Calculated properties

Task: estimate the BEEF-vdW result for Ni2CoAgIn2 (Amm2).
Answer: N(E) within ~0.2 eV of EF 0.795 states/eV per atom, electron spin polarization in an energy window around EF -37.23 % and largest on-site spin moment 1.799 Bohr magnetons

Task: estimate the HISS result for Cs2NiBr5 (P4/mmm) (remark: doubtful).
Answer: CBM effective mass 3.03 m_e

Task: estimate the DFT-r2SCAN result for Cd2Be3S3Se2 (Imm2).
Answer: average volume per atom 19.5 Å³ per atom

Task: estimate the DFT-PBEsol result for epsilon-plutonium (Im-3m) (remark: not the ground state).
Answer: density 16.38 g/cm3 and a-axis length 3.671 Å
In the lab, it shows a density of 16.48 g/cm³ (ε, bcc, phase stable above 750 K) and a = 3.635 Å (ε, bcc).